With r²SCAN, we obtain for BiAgSCl2 in Cmcm, No. 63 a strongest Raman line of 283 cm-1, a strongest Raman line percent of area of 45, a strongest Raman line efficiency of 2600 ×10⁻⁹ per cm per sr, a total Raman efficiency of 5700 ×10⁻⁹ per cm per sr and a mean electronic permittivity of 6.29.
With r²SCAN, we obtain for ZrPbO4 in I41/a, No. 88 a strongest Raman line of 653 cm-1, a strongest Raman line percent of area of 55, a strongest Raman line efficiency of 4000 ×10⁻⁹ per cm per sr, a total Raman efficiency of 7300 ×10⁻⁹ per cm per sr and a mean electronic permittivity of 6.04.
With r²SCAN, we obtain for LuYO4 in Cm, No. 8 a strongest Raman line of 909 cm-1, a strongest Raman line percent of area of 59, a strongest Raman line efficiency of 540 ×10⁻⁹ per cm per sr, a total Raman efficiency of 910 ×10⁻⁹ per cm per sr and a mean electronic permittivity of 3.92.
Calculations on GaInZnTe4 in I-4, No. 82 with r²SCAN+rVV10 and r²SCAN yield a strongest Raman line of 105 cm-1, a strongest Raman line percent of area of 53, a strongest Raman line efficiency of 14000 ×10⁻⁹ per cm per sr, a total Raman efficiency of 27000 ×10⁻⁹ per cm per sr and a mean electronic permittivity of 9.03.
Calculations on H-type La2Si2O7 in P-1 with r²SCAN yield a strongest Raman line of 335 cm-1, a strongest Raman line percent of area of 8, a strongest Raman line efficiency of 21 ×10⁻⁹ per cm per sr, a total Raman efficiency of 270 ×10⁻⁹ per cm per sr and a mean electronic permittivity of 3.46.
With r²SCAN, we obtain for Nb3SbP6O24 in R3, No. 146 a strongest Raman line of 1234 cm-1, a strongest Raman line percent of area of 47, a strongest Raman line efficiency of 1500 ×10⁻⁹ per cm per sr, a total Raman efficiency of 3200 ×10⁻⁹ per cm per sr and a mean electronic permittivity of 3.53.
With r²SCAN+rVV10 and r²SCAN, we obtain for C5H9N2O8Tb in C2221 a strongest Raman line of 142 cm-1, a strongest Raman line percent of area of 6, a strongest Raman line efficiency of 37 ×10⁻⁹ per cm per sr, a total Raman efficiency of 600 ×10⁻⁹ per cm per sr and a mean electronic permittivity of 2.48.
With r²SCAN, we obtain for MgAgAsO4 in I-4, No. 82 a strongest Raman line of 849 cm-1, a strongest Raman line percent of area of 47, a strongest Raman line efficiency of 140 ×10⁻⁹ per cm per sr, a total Raman efficiency of 290 ×10⁻⁹ per cm per sr and a mean electronic permittivity of 2.86.
Calculations on La2NTeF in I-4m2, No. 119 with r²SCAN yield a strongest Raman line of 66 cm-1, a strongest Raman line percent of area of 31, a strongest Raman line efficiency of 730 ×10⁻⁹ per cm per sr, a total Raman efficiency of 2400 ×10⁻⁹ per cm per sr and a mean electronic permittivity of 6.96.
With r²SCAN, we obtain for Al4BaO7 in C2/c, No. 15 a strongest Raman line of 386 cm-1, a strongest Raman line percent of area of 13, a strongest Raman line efficiency of 7.4 ×10⁻⁹ per cm per sr, a total Raman efficiency of 58 ×10⁻⁹ per cm per sr and a mean electronic permittivity of 2.72.
Calculations on WInYO6 in P42nm, No. 102 with r²SCAN yield a strongest Raman line of 834 cm-1, a strongest Raman line percent of area of 27, a strongest Raman line efficiency of 190 ×10⁻⁹ per cm per sr, a total Raman efficiency of 710 ×10⁻⁹ per cm per sr and a mean electronic permittivity of 4.68.
Calculations on GeAsP in P21, No. 4 with r²SCAN+rVV10 and r²SCAN yield a strongest Raman line of 216 cm-1, a strongest Raman line percent of area of 35, a strongest Raman line efficiency of 22000 ×10⁻⁹ per cm per sr, a total Raman efficiency of 63000 ×10⁻⁹ per cm per sr and a mean electronic permittivity of 12.08.
Calculations on BaZnBe2B2O6F2 in P-3, No. 147 with r²SCAN yield a strongest Raman line of 233 cm-1, a strongest Raman line percent of area of 28, a strongest Raman line efficiency of 11 ×10⁻⁹ per cm per sr, a total Raman efficiency of 40 ×10⁻⁹ per cm per sr and a mean electronic permittivity of 2.89.
With r²SCAN, we obtain for barylite-1O (Be2BaSi2O7) a strongest Raman line of 960 cm-1, a strongest Raman line percent of area of 14, a strongest Raman line efficiency of 10 ×10⁻⁹ per cm per sr, a total Raman efficiency of 74 ×10⁻⁹ per cm per sr and a mean electronic permittivity of 2.90.
Calculations on Ni4Ti2HfSb4 in I-42m, No. 121 with r²SCAN yield a strongest Raman line of 230 cm-1, a strongest Raman line percent of area of 24, a strongest Raman line efficiency of 2200 ×10⁻⁹ per cm per sr, a total Raman efficiency of 9000 ×10⁻⁹ per cm per sr and a mean electronic permittivity of 19.26.
With r²SCAN, we obtain for Ag2HgSiS4 in I-42m a strongest Raman line of 272 cm-1, a strongest Raman line percent of area of 39, a strongest Raman line efficiency of 3400 ×10⁻⁹ per cm per sr, a total Raman efficiency of 8700 ×10⁻⁹ per cm per sr and a mean electronic permittivity of 6.87.